Simulation summary

We ran HSE06 on the H_i-V_Si associate in quartz (SiO2) (space group No. 154) (charge -2, spin 1/2, about C1 symmetry, nucleus: Si with 4 O at 1.60 to 1.68 Å, 3.86 Å from the atom with the most spin) (remark: the isotropic part lacks core polarization) and found that its A_iso(²⁹Si) is -2.11 MHz and its anisotropic ²⁹Si hyperfine constant b (A∥ = a + 2b) is -0.58 MHz.
We ran r2SCAN with semicore states on an O atom (bonded to 2 In and 2 Zn at 1.96 to 2.42 Å) in amorphous InGaZnO4 (a-InGaZnO4) (defect-free, quenched sample 3) (remark: such values missed their lab check; a learned potential made the glass) and found that its ¹⁷O C_Q is 3.11 MHz.